Simulation summary

TaSiC2 (P3m1, trigonal), Nb incorporated on the Ta sublattice (NbTa) (site 1 of 2), 1 in 8 by MACE-MPA-0 (machine-learned potential) → substitution energy E_sub 0.08 eV
ordered Hf0.5Ti0.5O2 (I-4m2, tetragonal), vanadium incorporated on the Ti sublattice, 1 in 5 by r2SCAN+D3(BJ) → computed largest energy gap near the Fermi level 1.892 eV, computed E_gap (HOMO-LUMO) 0.000 eV; vs observed: Hf0.5Ti0.5O2 (orthorhombic, Pbcn): optical gap 3.42 eV (film, annealed, indirect allowed transition, XPS Hf:Ti 0.38:0.62, optical absorption)
ordered Hf0.5Ti0.5N (Pmmn, orthorhombic) by PBE → formation energy -1.73 eV per atom
zirconium titanium nickel silicide (ZrTiNiSi3) (Amm2, orthorhombic), (010) surface plane, 3.7 Å film by PBEsol → mean nearest-neighbour distance 2.399 angstrom, slab thickness d between the centres of the outermost atoms 2.992 angstrom, separation of the closest pair of atoms 2.235 angstrom
manganese chromium oxide (MnCr2O4) (F-43m, cubic), neutral vacant Cr site (VCr), 28-atom cell by r²SCAN → total magnetic moment per cell 18 Bohr magnetons, maximum local spin moment 3.903 Bohr magnetons
wurtzite AlSb (P63mc, hexagonal), (10-10) surface plane, 15.1 Å film by PBE+D2 → IP 4.81 eV; vs observed: AlSb (phase not stated): ionisation energy 5.22 eV (photothreshold)
TaWGeSi3 (Amm2, orthorhombic), (010) surface plane, 9.2 Å film by PBEsol → surface energy 2.36 J/m2
ordered NbAs0.5P0.5 (Imm2, orthorhombic), (010) surface plane, 5.1 Å film by WC (remark: doubtful: it includes the strain energy of another functional's geometry) → surface energy 2.78 J/m2
HfSSe, sheet by HSE06@PBE → computed Eg 1.56 eV
Al3P2As (P3m1, trigonal), (11-20) surface plane, 9.8 Å film by PBE → E_vac − E_CBM 4.66 eV
Sc2PtZn (Fm-3m) by PBE → mean atomic volume 18.2 Å³/atom
cubic perovskite BaNbO3 (Pm-3m, cubic) by PBEsol → cell parameter a 4.082 angstrom; vs observed: a = 4.093 Å (perovskite, second of two samples, powder diffraction)
molybdenum indium arsenide (Mo6InAs) (Pm-3, cubic), neutral vacant As site (VAs), 32-atom cell, from the pure elements by PBE → E_form 2.91 eV
MgZnO2 (P3m1), Br substituting for O (site 6 of 6), 1 in 18 by PBE (remark: doubtful: it includes the strain energy of another functional's geometry) → substitution energy E_sub 2.98 eV
InGaN2 (P3m1), neutral Ga vacancy (site 3 of 3), 36-atom cell by WC → total magnetic moment per cell 2.998 Bohr magnetons, maximum local spin moment 0.684 Bohr magnetons
Sn4GeSeTe4 (R3m, rhombohedral), (11-20) surface plane, 6.5 Å film by PBEsol → mean nearest-neighbour distance 2.775 angstrom, slab thickness d between the centres of the outermost atoms 4.324 angstrom, separation of the closest pair of atoms 2.560 angstrom